Computed values

Calculations on BHN(C(CH₃)(NCH(CH₃)₂))(CH(CH₃)₂) in the adsorbed state on (111)-oriented copper with optB88-vdW//rev-vdW-DF2 (remark: the same calculation in rev-vdW-DF2 missed its lab check) yield a formation energy with BH₃(g), NH₃(g), CH₄(g) and H₂(g) as reference species of 4.58 eV.
Calculations on Ir(MeCp) adsorbed on Ir(111) with r²SCAN+rVV10//rev-vdW-DF2 (remark: the same calculation in rev-vdW-DF2 missed its lab check) yield a formation energy E_f with respect to solid iridium and gaseous CH₄ and H₂ of 5.79 eV.
With optB88-vdW//rev-vdW-DF2, we obtain for SiH3SiH2 adsorbed on Ru(0001) (remark: the same calculation in rev-vdW-DF2 missed its lab check; an adsorbate has partly split; some starts fell apart, so it may be short-lived) a formation energy relative to SiH₄(g) and H₂(g) of -4.14 eV.
Calculations on F on O's site in amorphous Ga2O3 (at an O site originally bonded to Ga at 1.81 Å, Ga at 1.87 Å, Ga at 1.92 Å, Fermi level at the conduction band minimum, against ½F2 and ½O2) with r²SCAN (remark: a learned potential made the glass; not checked against measurements; one site in one model) yield a charged-state formation energy (q = +1) of 0.19 eV.
With r²SCAN, we obtain for O-vacancy defect near the interface of an amorphous HfO₂ film on amorphous In₂O₃ (d = 5.3 Å into a-In₂O₃ from interface 2, 4 In nearest neighbors, E_F − E_V(a-In₂O₃) = 0, O₂-molecule chemical potential) (remark: one site in one model; the defect moves or rebonds away from this site; not converged with the cell's size; a lower structure may be missing; not checked against measurements) a ΔH_f (q = +2) of -1.35 eV.
Calculations on one added water molecule (whole or as two hydroxyls) in amorphous InGaZnO4 of low density (5.24 g/cm³) (at a site beside a void where it rests at charge 0 as two hydroxyls, with O bonded to Ga at 1.97 Å, Zn at 2.06 Å, In at 2.42 Å, and O bonded to Ga at 1.96 Å, Ga at 1.98 Å, Fermi level at the conduction band minimum, against water vapour) with r²SCAN (remark: a learned potential made the glass; not checked against measurements, and a related check on crystals missed; without dispersion; one site in one model) yield a charged-state formation energy (q = 0) of -1.31 eV.
Calculations on atomic H adsorbed on Al/Ni-terminated NiAl(110) precovered with 8.5 Cl per nm² (0.94 nm² cell) with rev-vdW-DF2 (remark: this method missed its lab check on clean surfaces) yield a formation energy relative to H₂(g) of 0.24 eV and a change in adsorption energy relative to the clean surface (positive = weaker binding) of 0.55 eV.
Calculations on SiF2CH3 adsorbed on Si-terminated TaSi2(10-12) with rev-vdW-DF2 (remark: this method missed its lab check) yield a formation energy with CH₄(g), SiH₄(g), HF(g) and H₂(g) as reference species of -2.93 eV.